First-principles data

Co₄Pd₄Pt₅ in I4/m, tetragonal was studied in EAM (force field), where its elastic constant C44 equals 99.24 GPa, its Poisson's ratio (Hill average) equals 0.370, its longitudinal speed of sound in a polycrystal equals 4.744 km/s, its transverse speed of sound in a polycrystal equals 2.156 km/s and its elastic Debye temperature equals 302.7 K.